Simulation summary

HSE06 ΔSCF on r²SCAN+rVV10 geometries run on SiO2(101) (α-cristobalite, OSiMe3: 2.4 nm⁻², OH: 2.4 nm⁻²), C atom (in a molecule with no bond to the surface; bonded to 2 H and 2 C; one of 2 alike) of intact adsorbed BuPO3H2, θ = 0.61 nm⁻² (remark: not checked against measurements; one of several forms of this termination) finished: core-level C 1s binding-energy shift (relative to C bonded to 2 H and 2 C in gaseous BuPO3H2, a mean over 2 such atoms) = -0.64 eV
PBEsol ΔSCF on r²SCAN+rVV10 geometries run on OH/H-terminated Si(100)-(2×1) (one of each per dimer, all OH on the same side of the dimer row), C atom (in C16H41HfN4; bonded to 2 H, N and C; one of 8 alike) of reacted Hf(NEt2)4 (turned into C16H41HfN4 (with H from the slab, on O)), θ = 0.42 nm⁻² (remark: not checked against measurements; the surface is metastable, as it has a lower form; other products may be lower) finished: core-level C 1s binding-energy shift (relative to C bonded to 2 H, N and C in gaseous Hf(NEt2)4, a mean over 8 such atoms) = -0.71 eV
PBEsol ΔSCF on r²SCAN+rVV10 geometries run on bare Ge(100), with buckled dimers (p(2×2)), C atom (in C2H5; bonded to 2 H and C, and to Ge of the surface) of reacted AlEt3 (split into C4H10Al (on Ge) and C2H5 (on Ge)), coverage 0.78 per nm² (remark: not checked against measurements; other products may be lower) finished: ΔEB(C 1s) with C bonded to 2 H, C and Al in gas-phase AlEt3 as zero = -0.79 eV
HSE06 ΔSCF on r²SCAN+rVV10 geometries run on hydroxylated m-HfO2(-111) surface with terminal OH, bridging OH and H2O coverages of 2.3, 2.3 and 2.3 nm⁻², C atom (in C6H18N3Zr; bonded to 3 H and N; one of 6 alike) of the adsorbed product of the step O-H* + Zr(NMe2)4 → O-Zr(NMe2)3* + HNMe2, θ = 0.76 nm⁻² (remark: not checked against measurements; the product may have lower forms) finished: C 1s BE shift relative to the average over 8 C atoms with 3 H and one N neighbor in free Zr(NMe2)4 molecules = -0.43 eV
r²SCAN ΔSCF on r²SCAN+rVV10 geometries run on bare W(110) surface, C atom (bonded to H and 2 C, and to W of the surface) of intact adsorbed HfCp(NMe2)3, θ = 0.88 nm⁻² (remark: not checked against measurements; partly dissociated, with a bond stretched by over 18%) finished: core-level C 1s binding-energy shift (relative to C bonded to H, 2 C and Hf in gaseous HfCp(NMe2)3, after adding the adsorbate-free surface's work function) = -0.89 eV, initial-state part of the C 1s shift (relative to C bonded to H, 2 C and Hf in gaseous HfCp(NMe2)3, after adding the adsorbate-free surface's work function) = 1.77 eV, final-state (screening) part of the C 1s shift (relative to C bonded to H, 2 C and Hf in gaseous HfCp(NMe2)3, after adding the adsorbate-free surface's work function) = -2.66 eV
HSE06 ΔSCF on r²SCAN+rVV10 geometries run on hydroxylated anatase TiO2(001), with 4.7 terminal OH per nm², C atom (in C4H10AlO; bonded to H, O and 2 C) of the adsorbed product of the step O-H* + AlMe2(OiPr) → O-AlMe(OiPr)* + CH4, coverage 0.78 per nm² (remark: not checked against measurements; the real surface's full reconstruction is left out; the product may have lower forms) finished: chemical shift of the C 1s binding energy against C with H, O and 2 C neighbours in a free dimethylaluminium isopropoxide (DMAI) molecule = -0.21 eV
r²SCAN ΔSCF run on Ti3AlC(001)/m-HfO2(001)/Ti3AlC(001) MIM structure, C atom (bonded to 6 Ti at 2.02 to 2.15 Å; 3.0 Å from the defect's centre; 2.1 Å into the electrode from the electrode's other outer plane) at interstitial F (4.1 Å into the electrode from the electrode's outer plane) in a stack (remark: atoms' shifts narrowly missed their lab check; one small model of the interface; the stack's own moments are left out) finished: EB(C 1s, with defect) − EB(C 1s, same atom without defect) = 0.07 eV
r²SCAN ΔSCF run on ordered Hf0.5Zr0.5O2 (Pc), pair made of C on the O site and Ga on the Hf site (CO–GaHf), polar orthorhombic phase, Hf and Zr in alternate (001) planes, charge +1, on the O site with 2 Hf at 2.12 to 2.24 Å and 2 Zr at 2.15 to 2.26 Å, atom: C with 2 O at 1.46 to 1.50 Å, 1 Ga at 1.93 Å and 2 Zr at 2.36 to 2.79 Å, part of the defect (remark: such values missed their lab check) finished: C 1s core-level binding energy shift relative to substitutional C on the O site in charge state -2 = 5.72 eV, initial-state component of the C 1s XPS chemical shift, referenced to carbon substituting for oxygen in the -2 charge state = 5.21 eV, final-state component of the C 1s CLS (vs. C_O with q = -2) = 0.51 eV
r²SCAN ΔSCF on HSE06 geometries run on 4H-SiC with a nitrided SiO2 dielectric on its polar faces, C atom (bonded to 4 Si at 1.94 to 1.96 Å; 1.2 Å from the defect's centre; 0.6 Å into the 4H-SiC from the interface at the C face (000-1) of 4H-SiC) at an O vacancy (charge 0; 0.6 Å into the amorphous SiO2 from the interface at the C face (000-1) of 4H-SiC) in a stack (remark: atoms' shifts narrowly missed their lab check; one small model of the interface; a lower structure may be missing) finished: C 1s binding energy shift with respect to the average in the interior of defect-free 4H-SiC = 1.00 eV
PBEsol ΔSCF on r²SCAN+rVV10 geometries run on pristine (10-10)-oriented slab of wurtzite-phase ZnO, C atom (in C2H5Zn; bonded to 3 H and C) of the adsorbed product of the step ZnEt2 → ZnEt* + Et*, θ = 0.75 nm⁻² (remark: not checked against measurements; the product may have lower forms) finished: C 1s core-level shift (CLS) relative to C bonded to 3 H and C in gas-phase ZnEt2 = -0.40 eV
HSE06 ΔSCF on r²SCAN+rVV10 geometries run on Si3N4(0001) (β phase, NH2: 6.0 nm⁻², NH: 6.0 nm⁻²), C atom (in C6H16HfN2; bonded to 3 H and N; one of 2 alike) of the adsorbed product of the step N-H* + N-Hf(NEtMe)3* → (N)2Hf(NEtMe)2* + HNEtMe (earlier: Hf(NEtMe)4 binds at N-H and loses NEtMe as HNEtMe), θ = 0.67 nm⁻² (remark: not checked against measurements; the product may have lower forms) finished: core-level C 1s binding-energy shift relative to C bonded to 3 H and N in gaseous Hf(NEtMe)4, a mean over 4 such atoms = -1.14 eV
HSE06 ΔSCF on r²SCAN+rVV10 geometries run on amorphous InGaZnO4 with 6.9 OH per nm², C atom (in C6H18N3Ta; bonded to 3 H and N; one of 6 alike) of the adsorbed product of the step O-H* + O-Ta(NMe2)4* → (O)2Ta(NMe2)3* + HNMe2 (earlier: Ta(NMe2)5 binds at O-H and loses NMe2 as HNMe2), coverage 0.86 per nm² (remark: not checked against measurements; one small patch, and a learned potential made the glass; the surface is metastable, as it has a lower form; the product may have lower forms) finished: C 1s binding energy shift with respect to C bonded to 3 H and N in gaseous pentakis(dimethylamido)tantalum = 0.43 eV
HSE06 ΔSCF on r²SCAN+rVV10 geometries run on hydroxylated (0001) surface of α-Al2O3 with a bridging OH density of 15.3 nm⁻², C atom (in a molecule with no bond to the surface; bonded to 3 H and C; one of 2 alike) of intact adsorbed acetylacetone (enol), θ = 0.73 nm⁻² (remark: not checked against measurements) finished: ΔBE(C 1s) relative to the C bonded to 3 H and C in gaseous acacH, average of 2 such atoms = -1.22 eV
PBEsol ΔSCF on r²SCAN+rVV10 geometries run on H/Ru(0001) (1 ML, fcc hollow), C atom (in a molecule with no bond to the surface; bonded to N and 2 C) of intact adsorbed aniline, θ = 0.99 nm⁻² (remark: not checked against measurements; a charge-transfer final state, so the main line may lie higher) finished: core-level C 1s binding-energy shift (relative to C bonded to N and 2 C in gaseous aniline, after adding the adsorbate-free surface's work function) = -1.08 eV
PBEsol ΔSCF on r²SCAN+rVV10 geometries run on clean Cu2O(111) slab, C atom (in C5H8N2; bonded to 2 N, and to O of the surface) of reacted 1,3-dimethylimidazol-2-ylidene (turned into C5H8N2O (with O from the slab, with no bond to the surface)), θ = 0.81 nm⁻² (remark: not checked against measurements; another termination may be more stable; the surface is metastable, as it has a lower form; includes a rearrangement of the slab; other products may be lower; less sure, as electrons probably drifted into a level that the hole pulls down) finished: chemical shift of the C 1s binding energy relative to C bonded to 2 N in gaseous IMe = 3.39 eV
RPBE ΔSCF on r²SCAN+rVV10 geometries run on bare Pd(111) surface, C atom (in C2H5Ga; bonded to 3 H and C) of reacted GaEt3 (split into C2H5Ga (on Pd) and 2 × C2H5 (on Pd)), θ = 0.95 nm⁻² (remark: not checked against measurements; other products may be lower; a charge-transfer final state, so the main line may lie higher) finished: C 1s CLS (reference: C bonded to 3 H and C in gas-phase Et3Ga, work function φ of the adsorbate-free surface added) = -0.44 eV
CCSD(T) with a fixed core hole on r²SCAN+rVV10 geometries run on gaseous cyclopentadiene (CpH), C atom (bonded to H and 2 C; C-C 1.35 to 1.46 Å; one of 2 alike), isolated molecular species finished: C 1s BE shift from C with 4 bonded H neighbors in CH4 vapor = -0.44 eV
r²SCAN ΔSCF run on 4H-SiC, Pt interstitial (Pt_i), 4H polytype, charge 0, atom: C with 3 Si at 1.78 to 1.90 Å and 1 Pt at 2.00 Å, 2.0 Å from the defect (remark: such values missed their lab check) finished: C 1s binding energy shift with respect to the corresponding site in the pristine bulk = -0.73 eV, C 1s XPS chemical shift vs. the mean of all carbon sites in the defect-free crystal = -0.75 eV, initial-state C 1s binding-energy shift with respect to the corresponding site in the pristine crystal = -0.40 eV, ΔEB(C 1s) due to final-state effects (vs. the same site in the pristine host) = -0.33 eV
PBEsol ΔSCF on r²SCAN+rVV10 geometries run on hydroxylated bixbyite In2O3(111), with 3.4 bridging OH per nm², C atom (in C5HF6O2; bonded to 3 F and C; C-F 1.33 to 1.37 Å, C-C 1.54 Å) of reacted hexafluoroacetylacetone (enol) (split into C5HF6O2 (on In) and H (on O)), coverage 0.56 per nm² (remark: not checked against measurements; other products may be lower; less sure, as electrons probably drifted into a level that the hole pulls down) finished: C 1s CLS (reference: C in gas-phase Hhfac, bonded to 3 F and C, heavy-neighbour distances 1.32, 1.34, 1.35, 1.54 Å) = -1.82 eV
RPBE ΔSCF on r²SCAN+rVV10 geometries run on bare Co(0001) surface, C atom (in CO; bonded to O, and to Co of the surface; one of 2 alike) of the adsorbed product of the step Co(C5H5)(CO)* → Co(C5H5)* + CO* (earlier: CoCp(CO)2 dissociates at its bond to CO), θ = 1.19 nm⁻² (remark: not checked against measurements; the product may have lower forms) finished: C 1s binding energy plus the adsorbate-free surface's work function, minus the 1s binding energy of C bonded to O and Co in gas-phase CoCp(CO)2 = -2.15 eV
r²SCAN ΔSCF on r²SCAN+rVV10 geometries run on bare Mo(110) surface, C atom (in C5H4; bonded to H and 2 C, and to Mo of the surface; one of 2 alike) of the adsorbed product of the step C5H5* → C5H4* + H* (earlier: Cp is adsorbed alone), θ = 0.89 nm⁻² (remark: not checked against measurements; the product may have lower forms) finished: core-level C 1s binding-energy shift (relative to C bonded to H and 2 C in gaseous CpH, C-C 1.35 to 1.46 Å, after adding the adsorbate-free surface's work function) = -1.04 eV, initial-state part of the C 1s shift (relative to C bonded to H and 2 C in gaseous CpH, C-C 1.35 to 1.46 Å, after adding the adsorbate-free surface's work function) = 2.02 eV, final-state (screening) part of the C 1s shift (relative to C bonded to H and 2 C in gaseous CpH, C-C 1.35 to 1.46 Å, after adding the adsorbate-free surface's work function) = -3.06 eV
PBEsol ΔSCF on r²SCAN+rVV10 geometries run on Ir(111) with a quarter monolayer of O adsorbed at fcc hollows in a (2×2) pattern, C atom (bonded to O and Co; one of 2 alike) of intact adsorbed Co(CO)3(NO), θ = 0.98 nm⁻² (remark: not checked against measurements; partly dissociated, with a bond stretched by over 18%; at best metastable, as a reacted form is lower) finished: C 1s BE shift (adsorbate-free surface WF added, ref. C bound to O and Co in Co(CO)3(NO) gas) = -2.04 eV
r²SCAN ΔSCF on r²SCAN+rVV10 geometries run on bare Rh(111) surface, C atom (bonded to 3 H and Pt; one of 2 alike) of intact adsorbed Pt(MeCp)Me3, θ = 1.01 nm⁻² (remark: not checked against measurements; partly dissociated, with a bond stretched by over 18%) finished: C 1s binding energy plus the adsorbate-free surface's work function, minus the 1s binding energy of C bonded to 3 H and Pt in gas-phase Pt(MeCp)Me3 = -0.99 eV, initial-state part of the C 1s shift (relative to C bonded to 3 H and Pt in gaseous Pt(MeCp)Me3, after adding the adsorbate-free surface's work function) = 1.32 eV, final-state (screening) part of the C 1s shift (relative to C bonded to 3 H and Pt in gaseous Pt(MeCp)Me3, after adding the adsorbate-free surface's work function) = -2.31 eV
r²SCAN ΔSCF on r²SCAN+rVV10 geometries run on bare Pt(111) surface, C atom (in C9H15Pt; bonded to H, 2 C and Pt; one of 2 alike) of the adsorbed product of the step Pt(MeCp)Me3 → C9H15Pt* + H* (Pt(MeCp)Me3 dissociates at a C-H bond of the ring's methyl), θ = 0.94 nm⁻² (remark: not checked against measurements; the program warned about the relaxation's electronic state; the product may have lower forms) finished: core-level C 1s binding-energy shift (relative to C bonded to H, 2 C and Pt in gaseous Pt(MeCp)Me3, which has several such atoms, after adding the adsorbate-free surface's work function) = 0.20 eV, initial-state part of the C 1s shift (relative to C bonded to H, 2 C and Pt in gaseous Pt(MeCp)Me3, which has several such atoms, after adding the adsorbate-free surface's work function) = 2.50 eV, final-state (screening) part of the C 1s shift (relative to C bonded to H, 2 C and Pt in gaseous Pt(MeCp)Me3, which has several such atoms, after adding the adsorbate-free surface's work function) = -2.30 eV
HSE06 ΔSCF on r²SCAN+rVV10 geometries run on Si0.5Ge0.5(100)-p(2×2) (clean, asymmetric-dimer model), C atom (bonded to H and 2 C; C-C 1.37 to 1.43 Å) of intact adsorbed Ru(EtCp)2, θ = 0.82 nm⁻² (remark: not checked against measurements; one random arrangement of the alloy; partly dissociated, with a bond stretched by over 18%; less sure, as electrons probably drifted into a level that the hole pulls down) finished: core-level C 1s binding-energy shift (relative to C bonded to H, 2 C and Ru in gaseous Ru(EtCp)2, 1.43, 1.43 and 2.18 Å from its heavy neighbours) = -0.67 eV
HSE06 ΔSCF on r²SCAN+rVV10 geometries run on clean GaAs(110) slab, C atom (bonded to 3 H and N; one of 6 alike) of intact adsorbed SiH(NMe2)3, θ = 0.74 nm⁻² (remark: not checked against measurements) finished: C 1s core-level shift relative to C bonded to 3 H and N in gas-phase SiH(NMe2)3 = 0.04 eV
r²SCAN ΔSCF on r²SCAN+rVV10 geometries run on a-Ta2O5 (4.7 OH/nm²), C atom (in C4H10Al; bonded to 3 H and C; C-C 1.53 Å) of the adsorbed product of the step O-H* + AlEt3 → O-AlEt2* + C2H6, θ = 0.79 nm⁻² (remark: not checked against measurements; one small patch, and a learned potential made the glass; the surface is metastable, as it has a lower form; the product may have lower forms) finished: C 1s BE shift from gas-phase Et3Al (reference atom: C bonded to 3 H and C) = -1.17 eV, initial-state C 1s CLS vs. C bonded to 3 H and C in gas-phase AlEt3 = -0.15 eV, final-state component of the C 1s core-level shift (CLS) vs. C bonded to 3 H and C in gas-phase triethylaluminum = -1.02 eV
RPBE ΔSCF on r²SCAN+rVV10 geometries run on bare Pnma-NiSi(010) (shortest cell edge along b), C atom (bonded to N and 3 C; one of 2 alike) of intact adsorbed W(NtBu)2(NMe2)2, θ = 0.44 nm⁻² (remark: not checked against measurements; the thin slab distorts; the surface is metastable, as it has a lower form; partly dissociated, with a bond stretched by over 18%) finished: core-level C 1s binding-energy shift (relative to C bonded to N and 3 C in gaseous W(NtBu)2(NMe2)2, after adding the adsorbate-free surface's work function) = -0.25 eV
r²SCAN ΔSCF on r²SCAN+rVV10 geometries run on bare Ta(110), C atom (in C8H10O2Ru; bonded to 3 C and Ru; one of 2 alike) of the adsorbed product of the step Ru(dmbd)(CO)3 → Ru(dmbd)(CO)2* + CO* (dmbd = 2,3-dimethylbutadiene), coverage 0.81 per nm² (remark: not checked against measurements; the product may have lower forms) finished: core-level C 1s binding-energy shift (relative to C bonded to 3 C and Ru in gaseous Ru(dmbd)(CO)3, after adding the adsorbate-free surface's work function) = -1.65 eV, initial-state part of the C 1s shift (relative to C bonded to 3 C and Ru in gaseous Ru(dmbd)(CO)3, after adding the adsorbate-free surface's work function) = 0.48 eV